PBE run on nickel antimonide Ni3Sb (Pmmn, #59) finished: D(E) averaged from about 0.2 eV below to about 0.2 eV above EF = 0.775 states/eV per atom
PBE run on MoC (F-43m) finished: D(E) averaged from about 0.2 eV below to about 0.2 eV above EF = 0.632 states/eV per atom, mean Fermi speed = 3.658 10⁵ m/s
PBE run on lanthanum nickel oxide La2NiO4 (I4/mmm, #139) finished: D(E) averaged from about 0.2 eV below to about 0.2 eV above EF = 0.292 states/eV per atom, spin polarization around the Fermi energy = -38.84 %, largest local spin magnetic moment μ_spin = 0.651 μ_B; vs measured: La2NiO4 (phase not stated): ordered moment = 1.68 μB (for Ni, neutron diffraction)
PBE run on BaSrCoNiO5 (Pmmm, #47), under biaxial strain of -4.5% in the (100) plane finished: D(E) averaged from about 0.2 eV below to about 0.2 eV above EF = 0.692 states/eV per atom, spin polarization around the Fermi energy = -71.13 %, largest local spin magnetic moment μ_spin = 2.103 μ_B, E_strain = 33.33 meV per atom, ⟨σ∥⟩ (tension positive) = -9.028 GPa
PBEsol run on ordered Sn0.6Ge0.1Si0.3 (Cm, #8) (remark: doubtful) finished: D(E) averaged from about 0.2 eV below to about 0.2 eV above EF = 0.057 states/eV per atom
r2SCAN run on intermetallic AlCu (Pm-3m, #221) finished: D(E) averaged from about 0.2 eV below to about 0.2 eV above EF = 0.287 states/eV per atom, relative energy E_rel (reference: C2/m structure) = 70.53 meV per atom
r²SCAN+rVV10 run on tantalum tin sulfide TaSnS4 (P2/m, #10) finished: D(E) averaged from about 0.2 eV below to about 0.2 eV above EF = 0.398 states/eV per atom
WC run on Nb (Fm-3m) finished: D(E) averaged from about 0.2 eV below to about 0.2 eV above EF = 1.477 states/eV per atom, mean Fermi speed = 5.207 10⁵ m/s